Calculated properties

1. rutile TiO2 with 4 Ti replaced by Ge in a supercell of 8 formula units, single SQS, relaxed to zero stress: DFT (PBEsol) (remark: not checked against measurements) ΔE relative to 0.5 TiO2 (rutile) + 0.5 GeO2 (rutile) 62.2 meV per formula unit
2. superlattice built from repeated rutile TiO2/GeO2 (100) bilayers, alternating layers 1 and 1 cation planes thick, mechanically free: DFT-LDA (remark: not checked against measurements) ΔE relative to 0.5 TiO2 (rutile) + 0.5 GeO2 (rutile) 12.3 meV per formula unit